Calculated properties

With PBE0-D3(BJ)/SMD//B3LYP-D4 with no outer waters, we obtain for the aqueous conversion of [Fe(C2O4)2(H2O)2]²⁻ (octahedral, quintet, ligand bound by 4 carboxyl O) to [Fe(C2O4)2(H2O)]²⁻ (trigonal bipyramidal, quintet, ligand bound by 4 carboxyl O) (balanced by liquid water; ligand, in any protonation state: oxalate) (remark: not checked against measurements) a standard Gibbs free energy change at 25 °C of 2.1 kJ mol⁻¹. With ωB97M-V/SMD//B3LYP-D4 with no outer waters, we obtain for the aqueous conversion of [Cd(C2O4)2(H2O)2]²⁻ (distorted octahedral, singlet, ligand bound by 4 carboxyl O) to [Cd(C2O4)2(H2O)3]²⁻ (octahedral, singlet, ligand bound by 3 carboxyl O) (balanced by liquid water; ligand, in any protonation state: oxalate) (remark: not checked against measurements) a standard Gibbs free energy change at 25 °C of 27.1 kJ mol⁻¹. Calculations on the aqueous conversion of [Y(C3H2O4)(OH)(H2O)4] (pentagonal bipyramidal, singlet, ligand bound by 2 carboxyl O) to [Y(C3H2O4)(OH)(H2O)6] (dodecahedral, singlet, ligand bound by 1 carboxyl O) (balanced by liquid water; ligand, in any protonation state: malonate) with LC-ωPBE-D3(BJ)/SMD//B3LYP-D4 with no outer waters (remark: not checked against measurements) yield a standard Gibbs free energy change at 25 °C of 34.3 kJ mol⁻¹. With PBE0-D3(BJ)/SMD//B3LYP-D4 with no outer waters, we obtain for the aqueous conversion of [Ge(H2PO4)(OH)(H2O)] (trigonal pyramidal, singlet, ligand bound by 1 phosphoryl O, protonated at phosphoryl O ×2) to [Ge(HPO4)(H2O)] (trigonal pyramidal, singlet, ligand bound by 2 phosphoryl O, protonated at phosphoryl O) (balanced by liquid water; ligand, in any protonation state: phosphate) (remark: not checked against measurements) a standard Gibbs free energy change at 25 °C of 26.9 kJ mol⁻¹. Calculations on the aqueous conversion of [Sn(C2O4)(OH)3(H2O)]⁻ (distorted octahedral, singlet, ligand bound by 2 carboxyl O) to [Sn(C2O4)(OH)3]⁻ (trigonal bipyramidal, singlet, ligand bound by 2 carboxyl O) (balanced by liquid water; ligand, in any protonation state: oxalate) with ωB97M-V/SMD//B3LYP-D4 with no outer waters (remark: not checked against measurements) yield a standard Gibbs free energy change at 25 °C of 14.3 kJ mol⁻¹. Calculations on the aqueous conversion of [WO3(C2H4O2)(H2O)]²⁻ (distorted octahedral, singlet, ligand bound by 2 alcohol O) to [WO3(C2H4O2)]²⁻ (trigonal bipyramidal, singlet, ligand bound by 2 alcohol O) (balanced by liquid water; ligand, in any protonation state: ethylene glycol) with PBE0-D3(BJ)/SMD//B3LYP-D4 with no outer waters (remark: not checked against measurements) yield a standard Gibbs free energy change at 25 °C of -17.8 kJ mol⁻¹. With r2SCAN-D4/SMD//B3LYP-D4 with no outer waters, we obtain for the aqueous conversion of [Zn(C6H5N3)2(H2O)4]²⁺ (octahedral, singlet, ligand bound by 2 ring N, protonated at ring N ×2) to [Zn(C6H5N3)2(H2O)3]²⁺ (trigonal bipyramidal, singlet, ligand bound by 2 ring N, protonated at ring N ×2) (balanced by liquid water; ligand, in any protonation state: benzotriazole) (remark: not checked against measurements) a standard Gibbs free energy change at 25 °C of 10.6 kJ mol⁻¹. Calculations on the aqueous conversion of [Sn(C6H6O7)(H2O)] (distorted seesaw, singlet, ligand bound by 1 alcohol OH and 2 carboxyl O, protonated at carboxyl O and coordinated alcohol O) to [Sn(C6H6O7)(H2O)] (seesaw, singlet, ligand bound by 1 alcohol O and 2 carboxyl O, protonated at carboxyl O ×2) (ligand, in any protonation state: citrate) with LC-ωPBE-D3(BJ)/SMD//B3LYP-D4 with no outer waters (remark: not checked against measurements) yield a standard Gibbs free energy change at 25 °C of -2.9 kJ mol⁻¹. Calculations on the aqueous conversion of [Zr(C8H4O4)(OH)2(H2O)3] (capped octahedral, singlet, ligand bound by 2 carboxyl O) to [Zr(C8H5O4)(OH)3(H2O)2] (octahedral, singlet, ligand bound by 1 carboxyl O, protonated at carboxyl O) (balanced by liquid water; ligand, in any protonation state: phthalate) with LC-ωPBE-D3(BJ)/SMD//B3LYP-D4 with no outer waters (remark: not checked against measurements) yield a standard Gibbs free energy change at 25 °C of 3.5 kJ mol⁻¹. Calculations on the aqueous conversion of [Cr(C3H2O4)(OH)(H2O)3] (octahedral, quartet, ligand bound by 2 carboxyl O) to [Cr(C3H2O4)(OH)(H2O)4] (octahedral, quartet, ligand bound by 1 carboxyl O) (balanced by liquid water; ligand, in any protonation state: malonate) with PBE0-D3(BJ)/SMD//B3LYP-D4 with no outer waters (remark: not checked against measurements) yield a standard Gibbs free energy change at 25 °C of 34.2 kJ mol⁻¹. Calculations on the aqueous conversion of [Hg(NH2OH)(OH)(H2O)2]⁺ (distorted seesaw, singlet, ligand bound by 1 amine N, protonated at O on N) to [Hg(NH2OH)(OH)]⁺ (linear, singlet, ligand bound by 1 amine N, protonated at O on N) (balanced by liquid water; ligand, in any protonation state: hydroxylamine) with r2SCAN-D4/SMD//B3LYP-D4 with no outer waters (remark: not checked against measurements) yield a standard Gibbs free energy change at 25 °C of -3.4 kJ mol⁻¹. Calculations on the aqueous conversion of [Cd(C3H2O4)2(H2O)3]²⁻ (octahedral, singlet, ligand bound by 3 carboxyl O) to [Cd(C3H2O4)2(H2O)2]²⁻ (trigonal bipyramidal, singlet, ligand bound by 3 carboxyl O) (balanced by liquid water; ligand, in any protonation state: malonate) with PBE0-D3(BJ)/SMD//B3LYP-D4 with no outer waters (remark: not checked against measurements) yield a standard Gibbs free energy change at 25 °C of -1.7 kJ mol⁻¹.